With GGA-PBEsol, we obtain for a substitutional vanadium impurity at the hafnium site in barium hafnium oxide Ba₃Hf₂O₇ (space group I4/mmm) (1-in-4 replacement) (remark: doubtful) a total spin magnetic moment of the cell of 0.999 μB.
Calculations on the Pb_Bi defect in strontium palladium bismuth antimonide Sr₃Pd₄Bi₂Sb₂ (space group P-3m1) (1-in-8 replacement) with r2SCAN-L yield a near-Fermi-level density of states (DOS, window half-width ≈ 0.4 eV) of 0.354 states/eV per atom.
Calculations on the (001) face of cesium mercury gallium telluride CsHg₂GaTe₄ (space group I222) (18.9-Å-thick slab) with PET-OMat-S (machine-learned potential) yield a surface formation energy of 0.06 J m⁻².
With r²SCAN, we obtain for Co substituting for Ni (site 1 of 2) in Ni2CuAl (space group I-4m2) (1 in 16) (remark: doubtful: it includes the strain energy of another functional's geometry) a substitutional energy of 0.50 eV.